Computed values

zinc-blende ZnSe [F-43m, #216], aluminum–indium defect pair (Al_Zn–In_Zn), Cs-symmetric defect, net charge 0 | PBEsol at r2SCAN's lattice | mean Al–Se distance over 3 neighbors of the defect Al atom in a 64-site cell with one k-point: 2.460 Å